Computed values

Formula & Symmetry & System & Theory & Result \\
\hline
tetragonal BaCo$_2$Si$_2$ & I4/mmm & - & PBEsol & elastic stiffness constant C$_{33}$ 80.84 GPa; elastic stiffness constant C$_{44}$ 62.32 GPa; free-carrier plasma energy averaged over all directions 3.044 eV; basal-plane Drude plasma energy ħω_p 2.654 eV; intraband plasma energy for polarisation parallel to the c axis 3.703 eV; direction-averaged ρλ 23.82 10⁻¹⁶ Ω m² \\
VFeSb & P63/mmc & +3% uniaxial strain along [1-100] & PBEsol & D(E) averaged from about 0.2 eV below to about 0.2 eV above E$_F$ 1.395 states/eV per atom; strain energy per atom 6.259 meV per atom; uniaxial normal stress (compression negative) 4.218 GPa \\